DFT results

Crystal	Symmetry	System	Method	Remark	Calculated band gap [eV]	experimental value
Mo2TiS3Se3	P3m1	-	HSE06	-	0.00	-
AgRhS2	R3m	-	PBEsol	-	0.41	-
AlSiTe	R-3m	-	HLE17	-	1.73	-
Cd2HgTe5Zn2	R3m	-	DD-r²SCANH	-	1.27	-
Ba2HFI2	P-4m2	on the lattice of Ba2HFBr2	HSE06	-	4.35	-
Ag4S5Se3Si2Zn2	P1	+3% axial strain in the [100] direction	PBEsol	-	1.18	-
AlNb2V3	R-3m	-	LDA	-	0.00	-
Co9Cu2Pd	Immm	-	PBEsol+DMFT	-	0.00	-
Al5As2P3	R3m	-	SG4	-	1.03	-
AlInSb2	Pmm2	-	HSE06	-	1.12	-
HfNTa	Pmn21	-	PBEsol	-	0.00	-
BrMg2N	R-3m	-	HSE06	-	3.31	-
AgO8ScW2	I-4m2	under 7.5 GPa	HSE06	-	2.72	-
Ga3InP2Sb2	P3m1	-	r²SCAN+SOC	-	0.00	-
AlBGa4N6	R3	+1% axial strain in the [0001] direction	DD-r²SCANH	-	4.56	-
Co2GaY3	P4/mmm	-2.25% (001) biaxial strain, out-of-plane dimension fixed	HSE06	-	0.00	-
tungstenite (tungsten disulfide)	P63/mmc	(0001) plane strained biaxially by +2%	r²SCAN+rVV10	-	0.83	unstrained WS2 (P63/mmc): band gap = 1.4 eV (indirect, bulk)
FeInRh2	R-3m	-	HSE06	not the ground state	0.00	-
Au3PbSr2	R-3m	-	PBEsol	-	0.00	-
GaOPSSe2	P1	-	HSE06	-	3.28	-
HfSe2Te2Zr	Pm	-	r²SCAN+D3(BJ)	-	0.00	-
BaIO6Rh	P312	+6.75% shear, axes [11-20] and [0001]	HISS+SOC	-	4.29	-
beryllium selenide	P42/mnm	+1% axial strain in the [001] direction	LDA	-	2.77	unstrained BeSe (F-43m): band gap = 4.2 eV
Br6Cs2HgSn	R-3	(0001) plane strained biaxially by +3.6%	HSE06	-	0.95	-
beta-zirconium molybdate	-	-1% axial strain in the [100] direction	GW (G₀W₀@r²SCAN)	-	4.60	-
Ta2VCrCo2	C2/m	-	r²SCAN+rVV10	-	0.00	-
BiO12Y6	R-3	-2.4% axial strain in the [0001] direction	PBEsol	-	0.00	-
PtS2Se2Ti	P-3m1	under 1.5 GPa	HISS	doubtful	0.45	-
I2Pb2Te	R-3m	-	PBE0+SOC	-	1.74	-
MoWFe6Si4	I4/mmm	-	HSE03	-	0.00	-
C3GeSi3Sn5	Cm	+2% (010) biaxial strain, out-of-plane dimension fixed	HSE06	-	0.00	-
Li2BaSbP	I4mm	-	HSE06	-	0.54	-